DFT results

Formula	Space group	System	Method	Remark	E_vac − E_CBM [eV]
Y₃As₂Bi	P3̄m1, No. 164	(101̄0) surface, film 7.2 angstroms in thickness	r2SCAN+SOC	-	3.66
FeSbSe	P2₁/c, No. 14	(100) surface, film 11.3 angstroms in thickness	SCAN+rVV10	-	4.71
TlCaSCl	R3m, No. 160	isolated sheet, 2-layer slab	r2SCAN+rVV10	doubtful	5.93
Ga₃TeSeS	-	Al_{Ga} (next to 1 Ga, 1 S and 2 Te) in a sheet, dopant: Al, 5.56%	DFT-r2SCAN	doubtful	3.59
SnBeSb₂	I4̄2d, No. 122	(110) surface, film 19.2 angstroms in thickness	DFT-r2SCAN	-	4.54
Ti₃MgO₆	-	thin film exposing the (112̄0) face, film thickness ~8 Å, plane indexed on the ordered lattice, N replacing the outermost O atoms	HISS	-	4.70
SbVO₄	P2₁/c, No. 14	(001) surface, film 7.7 angstroms in thickness	DFT-HSE06	not the ground state; doubtful	4.71
ZrHfS₂Te₂	Cm, No. 8	isolated sheet, 2-layer slab	HISS	-	4.90